[r²SCAN] tetragonal Pd12CrSc3 (space group P4/mmm, tetragonal): average volume of scandium atoms by Bader partitioning = 9.8 Å³, average volume of chromium atoms by Bader partitioning = 11.0 Å³, average volume of palladium atoms by Bader partitioning = 17.3 Å³
[r2SCAN+U] monoclinic MnKHP3O10 (space group C2/c, monoclinic): average volume of potassium atoms by Bader partitioning = 22.1 Å³, average volume of manganese atoms by Bader partitioning = 7.7 Å³, average volume of hydrogen atoms by Bader partitioning = 1.1 Å³, average volume of phosphorus atoms by Bader partitioning = 2.9 Å³, average volume of oxygen atoms by Bader partitioning = 16.9 Å³
[r2SCAN+rVV10] orthorhombic C6H8MnN2O4S (space group Cmcm, orthorhombic): average volume of nitrogen atoms by Bader partitioning = 13.1 Å³, average volume of hydrogen atoms by Bader partitioning = 4.7 Å³, average volume of manganese atoms by Bader partitioning = 10.5 Å³, average volume of carbon atoms by Bader partitioning = 10.0 Å³, average volume of oxygen atoms by Bader partitioning = 15.1 Å³, average volume of sulfur atoms by Bader partitioning = 3.5 Å³
[r²SCAN] orthorhombic SnIn2Pt2RuY3 (space group Amm2, orthorhombic): average volume of yttrium atoms by Bader partitioning = 15.2 Å³, average volume of ruthenium atoms by Bader partitioning = 22.6 Å³, average volume of platinum atoms by Bader partitioning = 28.6 Å³, average volume of indium atoms by Bader partitioning = 22.1 Å³, average volume of tin atoms by Bader partitioning = 23.3 Å³
[r²SCAN] cubic PtRhHfMg (space group F-43m, cubic): average volume of magnesium atoms by Bader partitioning = 5.2 Å³, average volume of hafnium atoms by Bader partitioning = 12.7 Å³, average volume of rhodium atoms by Bader partitioning = 22.0 Å³, average volume of platinum atoms by Bader partitioning = 25.8 Å³
[r²SCAN] tetragonal Au4ScCa (space group P4/mmm, tetragonal): average volume of calcium atoms by Bader partitioning = 12.2 Å³, average volume of scandium atoms by Bader partitioning = 10.6 Å³, average volume of gold atoms by Bader partitioning = 23.8 Å³
[r²SCAN] CaSiTeO6 (space group P312): average volume of calcium atoms by Bader partitioning = 12.2 Å³, average volume of silicon atoms by Bader partitioning = 2.6 Å³, average volume of tellurium atoms by Bader partitioning = 8.5 Å³, average volume of oxygen atoms by Bader partitioning = 13.9 Å³
[r2SCAN+rVV10] beta-CsBiS2 (space group P21/c): average volume of cesium atoms by Bader partitioning = 37.8 Å³, average volume of bismuth atoms by Bader partitioning = 26.8 Å³, average volume of sulfur atoms by Bader partitioning = 34.0 Å³
[r²SCAN] ZrCu4In (space group F-43m): average volume of zirconium atoms by Bader partitioning = 14.6 Å³, average volume of copper atoms by Bader partitioning = 13.5 Å³, average volume of indium atoms by Bader partitioning = 18.6 Å³
[r²SCAN] Ta10Ge7 (space group P-31m): average volume of tantalum atoms by Bader partitioning = 15.4 Å³, average volume of germanium atoms by Bader partitioning = 18.0 Å³
[r2SCAN+rVV10] tetragonal ZrY2Sb3 (space group I4/mmm, tetragonal): average volume of yttrium atoms by Bader partitioning = 16.4 Å³, average volume of zirconium atoms by Bader partitioning = 17.2 Å³, average volume of antimony atoms by Bader partitioning = 38.7 Å³
[r²SCAN] Co2AgZn9 (space group P4/mmm): average volume of cobalt atoms by Bader partitioning = 13.0 Å³, average volume of silver atoms by Bader partitioning = 17.5 Å³, average volume of zinc atoms by Bader partitioning = 13.0 Å³
[r²SCAN] rhombohedral CaBa2C6O6N6 (space group R-3, rhombohedral): average volume of barium atoms by Bader partitioning = 24.7 Å³, average volume of calcium atoms by Bader partitioning = 12.0 Å³, average volume of carbon atoms by Bader partitioning = 4.2 Å³, average volume of oxygen atoms by Bader partitioning = 14.7 Å³, average volume of nitrogen atoms by Bader partitioning = 14.1 Å³
[r2SCAN+rVV10] monoclinic Ag5LaRa2S6 (space group C2/m, monoclinic): average volume of silver atoms by Bader partitioning = 19.8 Å³, average volume of radium atoms by Bader partitioning = 29.6 Å³, average volume of lanthanum atoms by Bader partitioning = 20.8 Å³, average volume of sulfur atoms by Bader partitioning = 26.5 Å³
[r2SCAN+rVV10] TlHoSe2 (space group R-3m): average volume of thallium atoms by Bader partitioning = 30.2 Å³, average volume of holmium atoms by Bader partitioning = 16.0 Å³, average volume of selenium atoms by Bader partitioning = 33.1 Å³
[r²SCAN] Nb6SnTe (space group Pm-3): average volume of niobium atoms by Bader partitioning = 17.0 Å³, average volume of tin atoms by Bader partitioning = 21.8 Å³, average volume of tellurium atoms by Bader partitioning = 23.7 Å³
[r2SCAN+rVV10] rhombohedral SrTlTeI (space group R3m, rhombohedral): average volume of thallium atoms by Bader partitioning = 36.8 Å³, average volume of strontium atoms by Bader partitioning = 20.6 Å³, average volume of tellurium atoms by Bader partitioning = 49.1 Å³, average volume of iodine atoms by Bader partitioning = 53.8 Å³
[r2SCAN+rVV10] orthorhombic TaCuRb2Te4 (space group Fddd, orthorhombic): average volume of rubidium atoms by Bader partitioning = 30.3 Å³, average volume of copper atoms by Bader partitioning = 16.2 Å³, average volume of tantalum atoms by Bader partitioning = 18.3 Å³, average volume of tellurium atoms by Bader partitioning = 48.3 Å³
[r2SCAN+rVV10] orthorhombic InTeS (space group Cmcm, orthorhombic): average volume of indium atoms by Bader partitioning = 17.7 Å³, average volume of tellurium atoms by Bader partitioning = 33.7 Å³, average volume of sulfur atoms by Bader partitioning = 27.1 Å³
[r²SCAN] rhombohedral IrLi2NaCl6 (space group R3, rhombohedral): average volume of sodium atoms by Bader partitioning = 9.0 Å³, average volume of lithium atoms by Bader partitioning = 3.7 Å³, average volume of iridium atoms by Bader partitioning = 15.0 Å³, average volume of chlorine atoms by Bader partitioning = 28.9 Å³
[r²SCAN] tetragonal Pt2LaGeSi (space group P4/nmm, tetragonal): average volume of lanthanum atoms by Bader partitioning = 20.3 Å³, average volume of platinum atoms by Bader partitioning = 23.0 Å³, average volume of germanium atoms by Bader partitioning = 15.5 Å³, average volume of silicon atoms by Bader partitioning = 12.6 Å³
[r2SCAN+rVV10] trigonal PtLiRbBr6 (space group P312, trigonal): average volume of rubidium atoms by Bader partitioning = 29.3 Å³, average volume of lithium atoms by Bader partitioning = 3.7 Å³, average volume of platinum atoms by Bader partitioning = 16.1 Å³, average volume of bromine atoms by Bader partitioning = 36.6 Å³
[r²SCAN] orthorhombic Co7Ti2 (space group Fmmm, orthorhombic): average volume of titanium atoms by Bader partitioning = 9.8 Å³, average volume of cobalt atoms by Bader partitioning = 12.6 Å³
[r²SCAN] monoclinic PtCoLa3 (space group P21/c, monoclinic): average volume of lanthanum atoms by Bader partitioning = 25.7 Å³, average volume of cobalt atoms by Bader partitioning = 20.3 Å³, average volume of platinum atoms by Bader partitioning = 34.1 Å³